graphite (0001), one impact of a neutral 5 eV Ar atom, projectile launched 45° from the normal, aimed to miss one top-layer carbon atom by 1.90 Å and another by 0.92 Å, 0 K substrate
functional: r²SCAN molecular dynamics
remark: the total energy wasn't well conserved; one trajectory, not a mean
greatest recoil energy of any of the slab's C atoms: 0.37 eV